Computed values

MoWGeSi3 [Amm2], (010) face, 6.8 Å film by r2SCAN meta-GGA → density of states within about 0.2 eV of the Fermi energy 0.688 states/eV per atom
Mo2WTaS8 [Cm], 2D sheet, 1 layer by r²SCAN+D3(BJ) → average distance from each atom to its closest neighbor 2.408 Å, z_max − z_min of the atomic positions 3.116 Å, a-axis length 3.225 Å, b 11.16 Å